Crystal; Symmetry; Theory; Result
double perovskite Cs2CuSbBr6; -; HSEsol; computed VBM–CBM gap 1.11 eV
potassium silver fluoride (KAg4F4); Cmmm; PBE; "crystal density 6.06 g/cm3; energy above the lowest-energy combination of other phases 13 meV/atom; crystal binding energy relative to isolated atoms 3.00 eV/atom; density of states at the Fermi level 0.09 per eV per atom"